Compound, Space group, System, Method, Remark, Result
MnNbSi₂, #4, "(0 0 1) face, 4.8 Å slab", PBEsol, doubtful, surface energy per unit area 2.4 J/m²
Ge₂Si₄W₃, #12, "(1 0 0) face, 6.0 Å slab", r²SCAN+SOC, -, work function Φ 5.0 eV
ordered Si₀.₅Ge₀.₃₇₅Sn₀.₁₂₅, #156, -, PBEsol, -, electronic density of states near the Fermi level (within about 0.4 eV) 0.084 states/eV per atom
ordered InSb₀.₂₅As₀.₇₅, #215, "Se-for-Sb substitution, 1 of 4 replaced", PET-OMAD-S (machine-learned potential), -, ΔE_sub -0.9 eV